Simulation summary

Q: What does ωB97M-V/SMD//B3LYP-D4 with no outer waters give for the neutral complex [VO₂(H₂PO₄)(H₂O)₃] in water (distorted octahedral, singlet, ligand bound by 1 phosphoryl O, protonated at phosphoryl O ×2; ligand, in any protonation state: phosphate)?
A: The Wiberg bond order from V to the ligand's phosphoryl O is 0.48, the lowest V–oxo Wiberg bond index is 1.89, the greatest Wiberg BO of any V–oxo bond is 1.90, the smallest V–O(water) Wiberg bond index (WBI) is 0.15 and the max. WBI(V–OH2) is 0.30.